Formula; System; Functional; Remark; log10 of the reactive sticking probability at 300 °C, assuming no blocking by the layer
reaction Pt(CH3)2(CO)2* → Pt(CH3)2(CO)* + CO* on Si-terminated PtSi(011) (axes b < a < c) precovered with 5.7 Cl per nm²; 1.58 nm² cell; harmonic transition-state theory on RPBE//rev-vdW-DF2; may be too fast, as any rise to the separated fragments isn't counted; -20.4
reaction Si2H6* → SiH3SiH2* + H* on Si-terminated MnP-type RhSi(011) (axes b < a < c) precovered with 4.4 CH2CHCH2 per nm²; 1.58 nm² cell; harmonic transition-state theory on r2SCAN+rVV10//rev-vdW-DF2; "the same calculation in rev-vdW-DF2 missed its lab check on clean surfaces' barriers; the barrier may be too high, as the path starts above the reactants' lowest state; the layer rearranges into a higher form than its reference, and a lower one may exist; the saddle is mainly another motion than the bond's breaking"; -10.9
H transfer from adsorbed HCOOH to the surface, leaving adsorbed COOH, on Ir(211) already bearing 1.6 MeCp ligands per square nanometer; 1.82 nm² cell; harmonic transition-state theory on rev-vdW-DF2; "this method missed its lab check on clean surfaces' barriers; any barrier to entering the layer is left out"; 0.0
the reaction (CH3)2NNH2* → CH3N(CH2)NH2* + H* on Ru(0001) precovered with 5.9 CH3 per nm²; 1.02 nm² cell; harmonic transition-state theory on RPBE//rev-vdW-DF2; "any barrier to entering the layer is left out; may be too fast, as any rise to the separated fragments isn't counted"; -15.9